First-principles data

r²SCAN+rVV10 run on clean (110)-oriented GaAs surface, F atom (bonded to As of the surface) of reacted XeF2 (split into Xe (with no bond to the surface), F (on Ga) and F (on As)), coverage 0.74 per nm² (remark: other products may be lower) finished: bond length F-As (to the surface) = 1.77 Å, height above the adsorbate-free surface's top heavy atom = 0.9 Å